DFT results

Calculations on WC-type MoN [P-6m2] (+3% biaxial strain in the (0001) plane, other dimensions held) with r2SCAN yield a density of states within about 0.2 eV of the Fermi level of 0.569 states/eV per atom and a mean Fermi velocity of 5.967 10⁵ m/s.

Calculations on Ca2SnTiO6 [Pmm2] with PBE+U yield an electron effective mass of 0.60 m_e.

As measured, AlP (F-43m) has a bulk modulus of 95 GPa. Calculations on B8 aluminium phosphide with WC yield a bulk modulus of 110 GPa.

Calculations on Li4NiPdAs4 [C2/m] (ε_biax = -0.5% in the (001) plane) with LDA yield a density of states within about 0.2 eV of the Fermi level of 0.203 states/eV per atom, an energy relative to the unstrained cell of 0.342 meV/atom and a mean in-plane stress, positive in tension of -0.660 GPa.

Calculations on trinickel aluminide [Fm-3m] with MACE-MPA-0 (machine-learned potential) (remark: without LO-TO splitting) yield a highest zone-center phonon of 301 cm-1.

Calculations on ordered ZnS0.25Se0.75 [Cm] with PBEsol yield a mean distance from the Zn site to its 4 nearest neighbours of 2.411 Å.

With PET-OMat-S (machine-learned potential), we obtain for Al3P2As [I-4m2] a volume of 21.7 Å³/atom.

With PET-OMat-S (machine-learned potential), we obtain for a two-dimensional structure of Zr2TaNbS4Se4 (under an in-plane biaxial strain of +0.75%) an energy relative to the unstrained cell of 1.137 meV/atom and a mean in-plane stress, positive in tension of 0.640 N/m.